DFT results

elemental silicon-I, C–H defect pair (Cᵢ–Hᵢ), charge 0, spin 1/2, about C1 symmetry, nucleus: Si with 1 C at 1.89 Å and 3 Si at 2.32 to 2.43 Å, 3.15 Å from the atom with the most spin
functional: PBEsol on HSE06 geometries
net spin on the atom (in its Voronoi cell): 0.016 electrons